Simulation summary

[r²SCAN+D3(BJ)-ATM] C9H9NO2 in P-1, -2.4% biaxial strain in the (001) plane: calculated energy gap = 3.17 eV
[DD-r²SCANH] C28H32ZnO9 in C2, on the lattice of C28H32CdO9: calculated energy gap = 5.37 eV